DFT results

compound & symmetry & system & method & remark & formation energy E$_f$ [eV] \\
\hline
ordered In$_{0.5}$Ga$_{0.5}$N & #115 & neutral missing In atom (v$_\text{In}$), 32-atom cell, chemical potentials of the pure elements & PBEsol & - & 6.01 \\
InAlPSb & Pmm2 & neutral Al-on-In antisite, 32-atom cell, from the pure elements & LDA & doubtful: it includes the strain energy of another functional's geometry & -0.32 \\
zinc silicon nitride (ZnSiN$_2$) & #160 & neutral missing Si atom (v$_\text{Si}$), 28-atom cell, chemical potentials of the pure elements & r2SCAN+D3(BJ) & doubtful: it includes the strain energy of another functional's geometry & 5.51 \\
Mg2SnSiO6 & R3 & neutral O interstitial, 40-atom cell, from the pure elements & PBEsol & - & 2.22 \\
Co4 Ni3 Si4 V1 & #6 & neutral Si-on-Ni antisite defect (Si$_\text{Ni}$) (site 3 of 3), 24-atom cell, chemical potentials of the pure elements & PBEsol & - & 0.33 \\
gallium germanium telluride (GaGeTe) & - & neutral missing Te atom (v$_\text{Te}$) in a sheet, 24-atom cell, chemical potentials of the pure elements & r2SCAN & doubtful: it includes the strain energy of another functional's geometry & 2.80 \\
MgPbO2 & P4/nmm & neutral Pb-on-Mg antisite, 32-atom cell, from the pure elements & PET-OMat-S (machine-learned potential) & - & 3.73 \\
O7 Sc1 Si2 Y1 & #5 & neutral missing O atom (v$_\text{O}$) (site 1 of 4), 33-atom cell, chemical potentials of the pure elements & PBEsol & - & 6.03 \\
C3 Nb2 Ta1 & #10 & neutral missing C atom (v$_\text{C}$) (site 2 of 4), 24-atom cell, chemical potentials of the pure elements & r2SCAN & - & 0.43 \\
dipotassium disulfide (KS) & #189 & neutral missing S atom (v$_\text{S}$) (site 2 of 2), sulfur-rich, 36 atoms/cell & TPSS & doubtful: it includes the strain energy of another functional's geometry & 1.07 \\
gallium phosphide (GaP) & #166 & neutral interstitial F (F$_\text{i}$), phosphorus-rich, 28 atoms/cell & PBEsol & - & -1.92 \\
rutile zinc fluoride & #136 & neutral native F interstitial (F$_\text{i}$), zinc-rich, 24 atoms/cell & r2SCAN & doubtful: it includes the strain energy of another functional's geometry & 5.02 \\
ordered GaP$_{0.25}$As$_{0.75}$ & #38 & neutral missing As atom (v$_\text{As}$) (site 1 of 2), -1.5% biaxial (001) strain, 48-atom supercell, elemental reference states & PET-OMAD-S+D3(BJ) (machine-learned potential) & - & 2.76 \\
Al1 Ga1 Mg1 O4 & #160 & neutral missing Ga atom (v$_\text{Ga}$), 28-atom cell, chemical potentials of the pure elements & PBE & - & 8.06 \\
As1 Ga1 In1 Sb1 & #160 & neutral missing In atom (v$_\text{In}$), 28-atom cell, chemical potentials of the pure elements & PBE & doubtful: it includes the strain energy of another functional's geometry & 2.38 \\
Mg2CdZnO4 & Cm & neutral O vacancy (site 2 of 8), 32-atom cell, from the pure elements & PW91 & doubtful: it includes the strain energy of another functional's geometry & 4.38 \\
O4 Ru1 Ti1 & #113 & neutral missing O atom (v$_\text{O}$) (next to 2 Ru and 1 Ti), 24-atom cell, chemical potentials of the pure elements & SevenNet-0 (machine-learned potential) & - & 3.03 \\
indium sulfide (In$_2$S$_3$) & #167 & neutral interstitial Cu (Cu$_\text{i}$), indium-rich, 30 atoms/cell & PBEsol+D3 & doubtful: it includes the strain energy of another functional's geometry & 1.33 \\
Al1 Ga1 N1 P1 & #160 & neutral Al-on-P antisite defect (Al$_\text{P}$), 28-atom cell, chemical potentials of the pure elements & PBE+D3(BJ) & doubtful: it includes the strain energy of another functional's geometry & 2.34 \\
Sn2Si3C4Ge & Cm & neutral Ge-on-C antisite (site 3 of 4), 30-atom cell, from the pure elements & AM05 & doubtful: it includes the strain energy of another functional's geometry & -0.12 \\
ordered Sn$_{0.1875}$Ge$_{0.125}$Si$_{0.6875}$ & #8 & neutral Sn-on-Ge antisite defect (Sn$_\text{Ge}$) (next to 1 Si and 3 Sn), 48-atom cell, chemical potentials of the pure elements & PBE & - & 0.60 \\
ordered ZnS$_{0.5}$Te$_{0.5}$ & #160 & neutral S-on-Te antisite defect (S$_\text{Te}$), 28-atom cell, chemical potentials of the pure elements & r2SCAN & - & -0.98 \\
Al3 Na7 O8 & #2 & neutral missing Al atom (v$_\text{Al}$) (site 1 of 3), 36-atom cell, chemical potentials of the pure elements & PBEsol+D3 & doubtful: it includes the strain energy of another functional's geometry & 12.09 \\
baddeleyite-type hafnium oxide & - & neutral native Hf interstitial (Hf$_\text{i}$), oxygen-rich, 24 atoms/cell & WC & doubtful: it includes the strain energy of another functional's geometry & 15.92 \\
ordered Cd$_{0.5}$Zn$_{0.5}$O & #156 & neutral missing Cd atom (v$_\text{Cd}$), 36-atom cell, chemical potentials of the pure elements & r2SCAN & - & 5.20 \\
SiC & C2 & neutral Si-on-C antisite (site 3 of 3), 30-atom cell, C-rich & PBEsol+D3(BJ) & doubtful: it includes the strain energy of another functional's geometry & -1.64 \\
ordered Ge$_{0.5}$Si$_{2.5}$N$_4$ & #82 & neutral interstitial O (O$_\text{i}$), 28-atom cell, chemical potentials of the pure elements & LAK & doubtful: it includes the strain energy of another functional's geometry & 1.59 \\
Al12 Nb1 Ta2 Ti1 & #47 & neutral missing Al atom (v$_\text{Al}$) (site 5 of 6), 32-atom cell, chemical potentials of the pure elements & PET-OMAD-S (machine-learned potential) & - & 2.01 \\
Al3 Pt2 & #164 & neutral missing Al atom (v$_\text{Al}$) (6-fold site), platinum-rich, 30 atoms/cell & SevenNet-0 (machine-learned potential) & - & -0.15 \\
hexagonal copper(II) sulfide & - & neutral missing S atom (v$_\text{S}$) (4-fold site), sulfur-rich, 36 atoms/cell & r2SCAN & - & 2.13 \\
C2 Na2 Pd1 & #164 & neutral native Na interstitial (Na$_\text{i}$), 30-atom cell, chemical potentials of the pure elements & PBEsol & doubtful & -0.13 \\
As1 In3 N1 P1 & #156 & neutral N-on-P antisite defect (N$_\text{P}$) (site 2 of 2), 36-atom cell, chemical potentials of the pure elements & PBEsol & doubtful: it includes the strain energy of another functional's geometry & 0.88 \\